DFT (PBEsol) run on ordered Sc₀.₅Al₀.₅N in R3̄m finished: static dielectric constant = 31.4
DFT (PBEsol) run on LiNbRhTl in F4̄3m (remark: doubtful) finished: static dielectric constant = 41.0
DFT (PBEsol) run on Cs₂TlVSe₄ in I4̄2m finished: static dielectric constant = 12.4
r2SCAN meta-GGA run on SrLa₂PbO₆ in R3̄ finished: static dielectric constant = 19.0
DFT (PBEsol) run on YAsS₂ in Cm (remark: doubtful) finished: static dielectric constant = 15.0
DFT (PBEsol) run on BeCd2STe2 in I-4m2 (remark: doubtful) finished: static dielectric constant = 10.9
r2SCAN meta-GGA run on Ca₅B₃O₉F in Cm, +1.5% strain applied along the [010] axis finished: static dielectric constant = 10.6
DFT (PBEsol) run on Mg₂BeS₃ in Cc finished: static dielectric constant = 7.3
DFT (PBEsol) run on NaIn₂I₃ in Immm, ε_biax = -4.5% in the (010) plane, all other strains zero finished: static dielectric constant = 16.4
r2SCAN meta-GGA run on Cs₂Be₂Br₅Cl in Cm finished: static dielectric constant = 5.5
r2SCAN meta-GGA run on LaHTe2 in P21/m finished: static dielectric constant = 12.1
r2SCAN meta-GGA run on Ga₃VO₇ in R3m, -1% (112̄0) biaxial strain finished: static dielectric constant = 9.9